Simulation summary

When InP (P63mc) (WZ, [10-10] tension, other σij = 0) is calculated with r2SCAN, the volumetric strain at a tensile strain of 1% is 0.5 %, the volumetric strain at a tensile strain of 2.5% is 1.2 %, the volumetric strain at a tensile strain of 5% is 2.4 %, the volumetric strain at a tensile strain of 7.5% is 3.6 %, the volumetric strain at a tensile strain of 10% is 4.9 % and the volumetric strain at a tensile strain of 12.5% is 6.2 %.
When the reaction 1/2 S2(g) → S(surface) on initially bare Si(100), with buckled dimers (p(2×2)), after adsorbing 13.5 S per nm² (1.18 nm² cell) is calculated with RPBE//r2SCAN+rVV10 (remark: r2SCAN+rVV10 missed its lab check on metals; a rebuilt layer, which a real surface needn't reach), the mean reaction energy between zero coverage and this coverage is -1.78 eV and the mean energy change of the reaction on going from 10.2 nm⁻² to this coverage is -1.89 eV.